The Mg<sub>Si</sub>–Si<sub>C</sub> center in 4H-silicon carbide (4H polytype, charge -1, spin 1/2, on the quasi-cubic site of C and the quasi-cubic site of Si, about C3v symmetry, nucleus: C with 4 Si at 1.87 to 1.90 Å, 3.26 Å from the atom with the most spin, mean of 3 alike) was studied in DD-PBE0 on HSE06 geometries, where its carbon-13 contact hyperfine coupling equals 13.9 MHz, its axial component b of the carbon-13 hyperfine tensor (A∥ = a + 2b) equals 2.69 MHz and its site spin magnetisation (Voronoi-cell integration) equals 0.027 electrons.
an Mo atom inserted into amorphous WO<sub>3</sub> (Fermi energy at midgap) was studied in DFT-r2SCAN (remark: not checked against measurements; a learned potential made the glass), where its equilibrium charge state equals 6 e.
Within r2SCAN ΔSCF, Ga on As's site next to Mg on Ga's site in zinc-blende GaAs (space group F-43m) (charge -1, atom: Ga with 3 Ga at 2.38 Å and 1 Mg at 2.93 Å, part of the defect) (remark: such values missed their lab check, which had only other elements; one k-point can split like atoms by about 0.3 eV) is found to have a Ga 2p BE shift due to initial-state effects, relative to the perfect lattice of -0.64 eV.
Within DFT-r2SCAN, an O atom (bonded to 3 In; 3.34 Å from the defect) at an O vacancy (charge +2; the missing O was bonded to 4 In; nearest metals In at 2.1 Å, In at 2.3 Å, In at 2.6 Å, In at 2.7 Å and In at 3.3 Å) in non-crystalline In<sub>2</sub>O<sub>3</sub> (remark: not checked against measurements; a learned potential made the glass; without the cell's charged background, about 0.2 eV higher per unit of positive charge; with the core hole its sign may differ) is found to have an initial-state O 1s core-level binding energy shift relative to the O average in the defect-free film of -0.09 eV and a defect-induced initial-state shift in the O 1s binding energy of the same atom of 0.04 eV.
Co(CO)<sub>3</sub>(NO)* → Co(CO)<sub>3</sub>* + NO* on the (110) face of CoAl, Al/Co-terminated, with 3.3 C<sub>2</sub>H<sub>5</sub> nm⁻² preadsorbed (periodic surface cell of 0.91 square nanometres) was studied in RPBE//rev-vdW-DF2 (remark: the barrier may be too high, as the path starts above the reactants' lowest state; the program warned about an electronic state), where its activation barrier relative to the adsorbed reactant equals 0.65 eV and its transition-state energy referenced to the vapor-phase reactant equals -0.39 eV.
A Zn atom (neighbours O at 1.96, 1.99, 2.04 and 2.07 Å; nearest metal Ga at 2.62 Å; 3.15 Å from the defect) at an O vacancy holding one H (charge 0; as H on metal; the missing O was bonded to 3 In; nearest metals In at 2.0 Å, In at 2.1 Å, Ga at 2.4 Å, In at 2.6 Å and Ga at 3.1 Å) in In-Ga-Zn oxide (amorphous, 2:3:1 metal atomic ratio) was studied in DFT-r2SCAN (remark: a learned potential made the glass; it may ionize in a larger cell; this form is never the stable one in HSE06), where its s-channel spin population in the atom's projector augmented-wave sphere equals 0.012 electrons, its p spin population ρ<sub>p</sub> inside the atom's PAW sphere equals 0.021 electrons and its local d spin magnetization in the PAW sphere equals 0.031 electrons.
Within B2GP-PLYP-D3(BJ)//ωB97X-D3(BJ), gaseous MnCp(CO)(SMe2)⁻ (quartet, in loosely held pieces, anion of: carbonyl(cyclopentadienyl)(dimethyl sulfide)manganese) (remark: a ground state's spin is unsure) is found to have a doublet–quartet electronic energy gap (E<sub>D</sub> − E<sub>Q</sub>) of -0.24 eV.
the reaction MoH2Cp2* → MoHCp2* + H* on Mo(321) precovered with 10.8 H per nm² (periodic surface cell of 1.67 square nanometres) was studied in rev-vdW-DF2 (remark: this method missed its lab check on clean surfaces' barriers; an adsorbate's ring lies on the surface, and has nearly left its metal), where its activation barrier relative to the adsorbed reactant equals 0.05 eV.